Computed values

According to DFT (PBEsol), Nb₄VRh₅ intermetallic [#123] (under biaxial strain of +1.5% in the (001) plane, other dimensions fixed) (remark: doubtful) has an E_strain of 10.46 meV/atom. At the PET-OMat-S (machine-learned potential) level, Mo3Co4Ni5 [P4/mmm] (-2.25% uniaxial strain along [110]) shows an E_strain of 5.187 meV/atom and an axial stress under uniaxial loading (tensile positive) of -6.463 GPa.